{"compound": "(11-20) Co3Ni2 surface", "space_group": "R-3m", "system": "6.1 Å slab", "method": "r²SCAN", "electronic density of states near the Fermi level (within about 0.2 eV) [states/eV per atom]": 0.917, "spin polarisation in the vicinity of the Fermi level [%]": -67.21, "largest single-site spin moment (m_max) [μ_B]": 2.095}
{"compound": "MgTl2SiSe4", "space_group": "I-42m", "system": "(100) surface, 7.9 Å film", "method": "HSE06", "theoretical direct band gap [eV]": 1.823}
{"compound": "Sc2Ru3Sn", "space_group": "P-3m1", "system": "point defect Ir(Ru) (next to 6 Sc and 2 Sn), sublattice concentration 1/18", "method": "PBEsol", "substitutional energy [eV]": -0.86}
{"compound": "(0001) Pt2In3 surface", "space_group": "P-3m1", "system": "11.1 Å slab", "method": "LDA", "electronic density of states near the Fermi level (within about 0.2 eV) [states/eV per atom]": 0.351}
{"compound": "Cs2PtH4", "space_group": "P42/mnm", "system": "neutral Pt interstitial, 28-atom cell, from the pure elements", "method": "PBEsol", "defect formation energy [eV]": 1.39}
{"compound": "ZrO2", "space_group": "C2/m", "system": "(010) surface, 7.4 Å film", "method": "vdW-DF3-opt1", "remark": "doubtful: it includes the strain energy of another functional's geometry", "surface energy per unit area [J/m2]": 1.57, "experimental value": "ZrO2 (monoclinic, P21/c): mean surface energy 3.4 J/m² (surface enthalpy, anhydrous surface, averaged over facets, calorimetry on nanoparticles)"}
{"compound": "WMo4S8Se2", "space_group": "Cm", "system": "point defect Re(Mo) (site 3 of 4), sublattice concentration 1/12", "method": "r2SCAN+rVV10", "remark": "doubtful", "total spin moment ms of the cell [μ_B]": 0.434, "largest single-site spin moment (m_max) [μ_B]": 0.169}
{"compound": "Cd2ZnSeTe2", "space_group": "Cmc21", "method": "PET-MAD-S 1.6+D3(BJ) (machine-learned potential)", "lowest q = 0 optical phonon frequency ν_opt (minus sign if imaginary) [cm^-1]": 32.75}
{"compound": "LaZn3N3", "space_group": "P63/mmc", "system": "point defect Al(Zn) (4-fold site), sublattice concentration 1/18", "method": "r²SCAN", "substitutional energy [eV]": -1.47}
{"compound": "TiSnPt2S8", "space_group": "P2/m", "system": "neutral point defect S(Pt) (site 2 of 2), supercell size: 24 atoms, reference: pure elements", "method": "PBEsol", "remark": "doubtful: it includes the strain energy of another functional's geometry", "defect formation energy [eV]": 2.27}
{"compound": "In2Ga2PAs3", "space_group": "P-4m2", "system": "neutral P-on-In antisite, 32-atom cell, from the pure elements", "method": "r²SCAN", "defect formation energy [eV]": 2.69}
{"compound": "Cu5Pd3Sn3", "space_group": "Cm", "method": "LDA", "electronic density of states near the Fermi level (within about 0.4 eV) [states/eV per atom]": 0.310}
{"compound": "AgCu4Zn5", "space_group": "P4/mmm", "method": "r2SCAN+D3(BJ)-ATM", "electronic density of states near the Fermi level (within about 0.2 eV) [states/eV per atom]": 0.244}
{"compound": "LaRhPdGa2", "space_group": "I-4m2", "system": "point defect Si(Ga), sublattice concentration 1/10", "method": "HSE06", "electronic density of states near the Fermi level (within about 0.4 eV) [states/eV per atom]": 0.458}
{"compound": "SbTeCl", "system": "neutral point defect V(Sb) in a sheet, supercell size: 36 atoms, reference: pure elements", "method": "LAK", "remark": "doubtful: it includes the strain energy of another functional's geometry", "defect formation energy [eV]": 1.23}
{"compound": "ZrP2S6", "space_group": "P42/m", "system": "point defect Pb(P), sublattice concentration 1/8", "method": "r2SCAN+rVV10", "substitutional energy [eV]": 2.78}